Computed values

[r2SCAN meta-GGA] InGaZnO4 (amorphous, low density, 5.24 g/cm³), Ga atom (bonded to 4 O; 3.57 Å from the defect) at an O vacancy (charge +2; the missing O was bonded to 1 In, 1 Ga and 1 Zn; nearest metals In at 2.2 Å, Zn at 2.7 Å, Ga at 2.8 Å, Zn at 3.0 Å and Zn at 3.2 Å) (remark: not checked against measurements; a learned potential made the glass; without the cell's charged background, about 0.2 eV higher per unit of positive charge; with the core hole its sign may differ): initial-state Ga 1s core-level binding energy shift relative to the Ga average in the defect-free film = 0.05 eV, change in the atom's initial-state Ga 1s binding energy on introducing the defect = 0.21 eV
[harmonic transition-state theory on RPBE//rev-vdW-DF2] the reaction CH2C(C)CC(CH)CH2* → CH2C(C)CC(CH)CH* + H* on Ru(10-15): log10 of the forward rate constant in s⁻¹ at 200 °C = 3.1, log10 of the forward rate constant in s⁻¹ at 300 °C = 4.8, log10 of the forward rate constant in s⁻¹ at 400 °C = 6.1, log10 of the reverse rate coefficient in s⁻¹ per surface site at 300 °C, for unit coverages of the reacting species = 7.5
[RPBE//rev-vdW-DF2] reaction RhO(cod)* → Rh(cod)* + O* on Rh(211), cod: 1,5-cyclooctadiene (remark: this method puts whole depositions too far uphill): ΔE_r (each adsorbed species calculated separately) = -0.59 eV
[HSE06 hybrid DFT] α-quartz SiO2 (P3_221, #154), hydrogen–arsenic complex (H_i–As_Si), minimum-energy configuration at every charge state (remark: the pair may not be bound; not checked against measurements): relaxation volume in charge state -2 with the Fermi level at the valence band maximum = 31.7 Å^3, relaxation volume in charge state -2 with the Fermi level at the conduction band minimum = -1.9 Å^3, slope of defect formation energy vs. (001) biaxial tensile strain, charge state -2, Fermi level at VBM = -104 meV/%, strain sensitivity of the defect formation energy under [100] uniaxial tensile stress, signed minimum over orientations (q = -2, Fermi level at VBM) = -86 meV/%, formation energy change per unit tensile strain under [100] uniaxial stress, highest value over orientations, q = -2, E_F at the valence band maximum = -25 meV/%